Calculated properties

Task: estimate the r2SCAN+rVV10 result for perovskite CaTiO3 with 2 Na for Ca and 1 O vacancy in 8 formula units (lowest arrangement found, stress-free, space group P1) (remark: not checked against measurements).
Answer: maximum displacement of oxygen atoms from their ideal sites 0.69 Å